DFT results

| Formula | System | Functional | Remark | Result |
|---|---|---|---|---|
| beryllium-doped InAs (F-43m) with a dopant concentration of 2.8×10²⁰ atoms/cm³ (1.56% of the indium replaced) | neutral dopant repeated periodically, cell clamped at the dopant-free r2SCAN+rVV10 lattice, SO coupling ignored | TASK on r²SCAN geometries | not checked against measurements | shift of the valence band edge on doping (aligned at the host's cores) 0.019 eV; spectral weight kept by the valence band edge 99 %; share of the valence band edge on Be 0.2 %; shift of the conduction band edge on doping (aligned at the host's cores) 0.034 eV; spectral weight kept by the conduction band edge 100 %; share of the conduction band edge on Be 0.5 % |
| c-Si (Fd-3m) at a substitutional C doping level of 3.9×10²⁰ cm⁻³ (atomic fraction 0.781%) | neutral dopants in a periodic supercell, undoped r2SCAN lattice parameters, without SOC | r²SCAN | not checked against measurements | shift of the valence band edge on doping (aligned at the host's cores) 0.001 eV; spectral weight kept by the valence band edge 98 %; share of the valence band edge on C 0.7 %; shift of the conduction band edge on doping (aligned at the host's cores) -0.004 eV; spectral weight kept by the conduction band edge 96 %; share of the conduction band edge on C 1.2 % |
| P63mc ZnO containing 1.2×10²¹ cm⁻³ of Se_O substitutional defects (2.78% of O sites) | neutral dopants in a periodic supercell, undoped r2SCAN lattice parameters, without SOC | LAK on r²SCAN geometries | not checked against measurements | shift of the valence band edge on doping (aligned at the host's cores) 0.221 eV; spectral weight kept by the valence band edge 51 %; share of the valence band edge on Se 18 %; shift of the conduction band edge on doping (aligned at the host's cores) 0.102 eV; spectral weight kept by the conduction band edge 96 %; share of the conduction band edge on Se 1.3 % |
| F-43m phase of InAs with Mg-for-In substitution at 6.25% of the In positions (doping level 1.1×10²¹ cm⁻³) | neutral dopant repeated periodically, cell clamped at the dopant-free r2SCAN+rVV10 lattice, SO coupling ignored | r²SCAN | not checked against measurements | shift of the valence band edge on doping (aligned at the host's cores) 0.042 eV; spectral weight kept by the valence band edge 99 %; share of the valence band edge on Mg 0.4 %; shift of the conduction band edge on doping (aligned at the host's cores) 0.203 eV; spectral weight kept by the conduction band edge 96 %; share of the conduction band edge on Mg 1.0 % |
| hafnium-doped SnO2 (space group P42/mnm) with 4.17% of the tin substituted (1.1×10²¹ dopant atoms/cm³) | neutral dopants in a periodic supercell, undoped r2SCAN lattice parameters, without SOC | r²SCAN | not checked against measurements | shift of the valence band edge on doping (aligned at the host's cores) 0.000 eV; spectral weight kept by the valence band edge 100 %; share of the valence band edge on Hf 0.0 %; shift of the conduction band edge on doping (aligned at the host's cores) 0.159 eV; spectral weight kept by the conduction band edge 96 %; share of the conduction band edge on Hf 0.9 % |
| nitrogen-doped SiGe (F-43m) with a dopant concentration of 7.3×10²⁰ atoms/cm³ (3.12% of the germanium replaced) | non-SOC calculation, atomically ordered alloy, regular array of charge-neutral dopants, local symmetry 3m, undoped lattice constants from r2SCAN | r²SCAN | not checked against measurements | shift of the valence band edge on doping (aligned at the host's cores) -0.059 eV; spectral weight kept by the valence band edge 86 %; share of the valence band edge on N 1.7 %; spin splitting of the valence band edge (minority minus majority) -0.015 eV |
| c-Si (Fd-3m) at a substitutional Ge doping level of 2.3×10²⁰ cm⁻³ (atomic fraction 0.463%) | neutral dopants in a periodic supercell, undoped r2SCAN lattice parameters, without SOC | r²SCAN | not checked against measurements; the relaxation didn't fully converge | shift of the valence band edge on doping (aligned at the host's cores) 0.003 eV; spectral weight kept by the valence band edge 100 %; share of the valence band edge on Ge 0.8 %; shift of the conduction band edge on doping (aligned at the host's cores) 0.001 eV; spectral weight kept by the conduction band edge 100 %; share of the conduction band edge on Ge 0.5 % |
| 2H-MoSe2 (P63/mmc) substitutionally doped with vanadium to 3.2×10²⁰ cm⁻³ (2% of the molybdenum sites) | bulk layered host at its undoped r2SCAN+rVV10 lattice constants, regularly spaced neutral dopants, without spin-orbit effects | r²SCAN on r²SCAN+rVV10 geometries | not checked against measurements | shift of the valence band edge on doping (aligned at the host's cores) 0.046 eV; spectral weight kept by the valence band edge 96 %; share of the valence band edge on V 4.3 %; shift of the conduction band edge on doping (aligned at the host's cores) 0.020 eV; spectral weight kept by the conduction band edge 99 %; share of the conduction band edge on V 0.7 % |